DFT results

crystal	space group	theory	remark	ω_max(Γ) [cm-1]
Ti2TaCu3	P3m1	EAM (force field)	without LO-TO splitting	269
B3 hafnium(III) nitride	-	SevenNet-0 (machine-learned potential)	without LO-TO splitting	309